Simulation summary

transition-state theory on HSE06-D3(BJ)//r2SCAN+rVV10 run on amorphous SiO2 with 4.1 OH per nm², tricarbonyl(trimethylenemethane)ruthenium adsorbed on a full inhibitor layer of butylphosphonic acid (bound by BuPO3H2 + OH* → PC4H10O3* + H2O; 3.4 per nm²), 1.45 nm² cell, gas at 10 Pa (remark: not checked against measurements; one patch of a glass that a learned potential made; the slab has a lower form; with estimated vibrations) finished: log10 of the equilibrium fractional coverage by the intact molecule, ignoring reactions (250 °C) = -8.3